Computed values

Ba2LaNbO6 (space group C2/m), neutral Nb vacancy (VNb), Nb-rich / r2SCAN / unrelaxed formation energy E_f: 18.59 eV / change in total magnetic moment: 1 μB